[HSE06+SOC] rhombohedral V2Ta2PbO11 (space group R-3m), holes in the valence band: thermoelectric power at 900 K and a carrier density of 1e+18 cm⁻³ = 812 μV K⁻¹, thermoelectric power at 900 K and a carrier density of 1e+19 cm⁻³ = 614 μV K⁻¹, thermoelectric power at 900 K and a carrier density of 1e+20 cm⁻³ = 417 μV K⁻¹, thermoelectric power at 900 K and a carrier density of 1e+21 cm⁻³ = 228 μV K⁻¹
[r2SCAN meta-GGA] orthorhombic AlLaBaO4 (space group P212121) (remark: signs depend on the cell's orientation): SHG tensor component d14 = -0.94 pm/V